monoclinic K₂TlGdI₆ (C2) by r2SCAN meta-GGA → shear modulus G 4 GPa, Young's modulus 10 GPa